Calculated properties

[revTPSS] TaNbN2 [P-6m2]: N(E) within ~0.2 eV of EF = 0.058 states/eV per atom
[GGA-PBE] alpha′-Ag3In [Pm-3m], at 20 GPa (remark: doubtful): N(E) within ~0.2 eV of EF = 0.266 states/eV per atom
[PW91] AsS4Ta [#65]: N(E) within ~0.2 eV of EF = 0.234 states/eV per atom
[GGA-PBE] fcc Ir [Fm-3m], at 5 GPa: N(E) within ~0.2 eV of EF = 0.904 states/eV per atom, mean carrier speed at the Fermi energy = 7.974 10⁵ m/s